Calculated properties

freestanding (100)-oriented ZrO2 thin film 6 cation layers thick, cut from the ferroelectric orthorhombic Pca2_1 phase, c-polar, 1×2 surface cell (51 Å²), clean faces, 1 Ta_Zr + 1 N_O, both at the second cation layer
functional: r²SCAN+rVV10
remark: not checked against measurements; the doped film is only metastable
distance between the closest pair of Ta and N atoms: 1.95 Å
average change in bond vectors far from the dopants: 0.01 Å